AuF4 in Fdd2, no. 43, at 300 K
functional: r²SCAN
frequency below which heat is carried (50%): 31 cm-1
frequency below which heat is carried (90%): 95 cm-1

InO4Ta in C2/m, no. 12, at 300 K
functional: r²SCAN
frequency below which heat is carried (50%): 55 cm-1
frequency below which heat is carried (90%): 212 cm-1